Os<sub>2</sub>Al<sub>3</sub> (space group I4/mmm) by RPBE + defect scattering theory (remark: not checked against measurements) => ρ<sub>0</sub> per at.% excess Os (dilute limit, Os_Al antisite, Wyckoff position 2a) 59.2 μΩ-cm